Simulation summary

amorphous form of InGaZnO₄, In atom (neighbours O at 2.00, 2.06, 2.17, 2.18 and 2.24 Å; nearest metal Zn at 3.09 Å; 4.73 Å from the defect) at an O vacancy holding two H (charge +1; as H2; the missing O was bonded to 2 In and 1 Ga; nearest metals In at 2.1 Å, Ga at 2.3 Å, In at 3.0 Å, Ga at 3.7 Å and Ga at 3.8 Å) by LAK on r2SCAN geometries (remark: a learned potential made the glass; it may ionize in a larger cell; this form is never the stable one in HSE06) => net s spin on the atom (in its PAW sphere) 0.005 electrons, net p spin on the atom (in its PAW sphere) 0.000 electrons, net d spin on the atom (in its PAW sphere) 0.000 electrons
bare W(110), ordered monolayer of the phosphonic acid C8H19O3P (R-PO(OH)2 → RPO3* + H2, R = octyl), 4.72 molecules per nm², 1 per cell by optB88-vdW on rev-vdW-DF2 geometries (remark: this kind of calculation missed its lab check; such changes were mostly too negative; noisy by about 0.05 eV) => change in work function on coating -1.67 eV